DFT results

DFT-r2SCAN run on In-Ga-Zn oxide (amorphous, 2:3:1 metal atomic ratio), O atom (bonded to 2 In and 1 Ga; 2.10 Å from the defect) at interstitial H (charge +1; as a hydroxyl; nearest metals In at 2.7 Å, In at 2.8 Å, In at 2.9 Å, In at 2.9 Å and In at 3.0 Å) (remark: not checked against measurements; a learned potential made the glass; without the cell's charged background, about 0.2 eV higher per unit of positive charge; with the core hole its sign may differ) finished: initial-state O 1s binding-energy shift (relative to its element's mean in the defect-free film) = 0.30 eV, initial-state O 1s binding-energy shift (relative to the same atom without the defect) = 0.21 eV
ωB97M-V/SMD//B3LYP-D4 with 12 explicit outer waters run on aqueous acid–base equilibrium [Ga(C6H5O7)(H2O)3] ⇌ H⁺ + [Ga(C6H5O7)(OH)(H2O)2]⁻, ligand, in any protonation state: citrate (remark: this method missed its lab check; the method's mean absolute error on like measurements is 1.6 log units) finished: pKa at 25 °C = 3.3, standard Gibbs energy of reaction at 25 °C = 18.9 kJ/mol
DFT-HSE06 run on polar Pca2₁ phase of ZrO2 with 12.5 cat.% Tm and compensating vacancies on 3.12% of O sites, fully relaxed (zero stress), one Zr28Tm4O62 SQS realization, single ferroelectric domain, Voigt axes 1 ∥ long lattice vector and 3 ∥ P counted from fluorite (remark: not checked against measurements; the polar phase is strongly distorted; functionals disagree widely) finished: piezoelectric constant e33 = 0.18 C/m²
rev-vdW-DF2 run on CH2CHCHCH2 adsorbed on Al-terminated θ-CuAl2(001) finished: shortest bond from adsorbate C to surface Al = 2.01 Å, C-C bond length within the adsorbate = 1.53 Å
ωB97X-D3(BJ) run on gaseous SiH2(NH2)⁻, singlet, anion of: amidodihydridosilicon finished: zero-point energy = 1.075 eV, lowest harmonic wavenumber = 276 cm-1, highest harmonic wavenumber = 3625 cm-1
ωB97X-D3(BJ) run on gaseous IrCp(SMe2)⁻, doublet, anion of: (cyclopentadienyl)(dimethyl sulfide)iridium finished: zero-point energy = 4.337 eV
DFT-r2SCAN run on cubic TaC (Fm-3m, #225), Ni diffusion by exchange with a vacancy, substitutional on the C site, paired with V_C (remark: this method missed its lab check) finished: activation energy of diffusion at a fixed vacancy concentration = 2.66 eV
optB88-vdW on rev-vdW-DF2 geometries run on bare Mo(110), ordered monolayer of the thiol C6H6S (R-SH → RS* + ½ H2, R = phenyl), 4.09 molecules per nm², 2 per cell (remark: this kind of calculation missed its lab check; such changes were mostly too negative; noisy by about 0.05 eV) finished: change in work function on coating = -1.69 eV